Computed values

the reaction Ni(cyclo[CCHCHCHCH])(NO)* → Ni(NO)* + cyclo[CCHCHCHCH]* on Ni/Si-terminated NiSi(010) (axes b < a < c)
functional: optB88-vdW//rev-vdW-DF2
remark: this method puts whole depositions too far uphill; an adsorbate's ring lies on the surface, and has nearly left its metal
reaction energy with each species adsorbed separately: -0.03 eV